{"formula": "LiCuP₂O₆", "sg": "C2/c", "xc": "DFT-r2SCAN", "D_calc [g/cc]": 3.45, "cohesive energy per atom [eV/atom]": 4.99}
{"formula": "Ta2TcRu", "sg": "Fm-3m", "xc": "DFT-r2SCAN", "heat of formation [eV/atom]": -0.5}
{"formula": "Tl₃Au₄Te₃", "sg": "P1̄", "xc": "r²SCAN+rVV10", "volume [Å³ per atom]": 29}
{"formula": "Cs₆Pd₂Pt", "sg": "P6̄2m", "xc": "DFT-PBE", "calculated electronic band gap [eV]": 0.7}
{"formula": "CuRhSe4", "sg": "P21/c", "xc": "DFT-r2SCAN", "D_calc [g/cc]": 7.09, "decomposition energy (negative if stable) [meV/atom]": 0, "cohesive energy per atom [eV/atom]": 3.58, "density of states at the Fermi level [per eV per atom]": 0.31}
{"formula": "Fe₂NiPd", "sg": "I4̄m2", "xc": "DFT-r2SCAN", "largest atomic magnetic moment [μB]": 3.18, "net magnetization [T]": 1.69, "absolute value of the spin polarization at EF [%]": 70, "energetic preference for ferromagnetism over the lowest-lying alternative ordering [meV per magnetic atom]": 109}
{"formula": "Na2TiCl6", "sg": "P-31c", "xc": "r²SCAN+U", "D_calc [g/cc]": 2.27, "decomposition energy (negative if stable) [meV/atom]": 11}
{"formula": "Cs₂CaThO₄", "sg": "P2/m", "xc": "DFT-r2SCAN", "magnetic moment [μ_B/atom]": 0.0}
{"formula": "PaCu", "sg": "Pm3̄m", "xc": "DFT-r2SCAN", "D_calc [g/cc]": 12.59, "cohesive energy per atom [eV/atom]": 4.88, "density of states at the Fermi level [per eV per atom]": 1.571}
{"formula": "BeCN₂", "sg": "R3m", "xc": "DFT-r2SCAN", "magnetic moment [μ_B/atom]": 0.0}
{"formula": "NaCuSiS₃", "sg": "P2₁", "xc": "DFT-HSE06", "calculated electronic band gap [eV]": 3.4}
{"formula": "Mg₃V₅O₈", "sg": "C222", "xc": "r²SCAN+U", "volume [Å³ per atom]": 10}
{"formula": "LuRuCdH₆", "sg": "F4̄3m", "xc": "DFT-r2SCAN", "magnetic moment [μ_B/atom]": 0.0}
{"formula": "TlAgCdSe₂", "sg": "I4̄m2", "xc": "r²SCAN+rVV10", "calculated min. direct gap [eV]": 1.10}
{"formula": "α-Li2IrO3", "sg": "C2/m", "xc": "DFT-PBE", "heat of formation [eV/atom]": -1.4}
{"formula": "TlFeCl4", "sg": "R3", "xc": "r²SCAN+U+rVV10", "heat of formation [eV/atom]": -1.1}